transition-state theory on HSE06-D3(BJ)//r²SCAN+rVV10 gives the etch step (*O)3SiF + H2O(g) → (*O)2SiF(OH) + *OH (H2O breaking the Si-O back bond; biaxially strained by +2%) on α-cristobalite SiO2 cut along the (101) plane and hydroxylated to 4.9 Q³ Si–OH groups per nm² (simulation cell of 1.70 nm²) (remark: r2SCAN+rVV10 missed its lab check on barriers; a higher saddle may lie on the way) a log10 of the reaction rate per free site in s⁻¹ from the gas phase at 1 Torr and 25 °C of -15.1, a log10 of the reaction rate per free site in s⁻¹ from the gas phase at 1 Torr and 250 °C of -7.7, a log10 of the reaction rate per free site in s⁻¹ from the gas phase at 1 Torr and 600 °C of -3.7, a base-10 logarithm of the first-order rate constant in s⁻¹ for reaction of the adsorbed reactant at 25 °C of -14.9, a base-10 logarithm of the first-order rate constant in s⁻¹ for reaction of the adsorbed reactant at 250 °C of -3.2 and a base-10 logarithm of the first-order rate constant in s⁻¹ for reaction of the adsorbed reactant at 600 °C of 3.1.